Calculated properties

With GGA-PBEsol, we obtain for Rb2AuCuS2 [C2/m] a bulk modulus K of 18 GPa.
Calculations on rhombohedral KAg₂InCl₆ [R-3] with GGA-PBEsol yield a bulk modulus K of 17 GPa.
With GGA-PBEsol, we obtain for hexagonal Ru₅Cu [P-6m2] a bulk modulus K of 298 GPa.
With LC-ωPBE, we obtain for Tl2SBr2Cl4 [I4/mmm] a bulk modulus K of 15 GPa.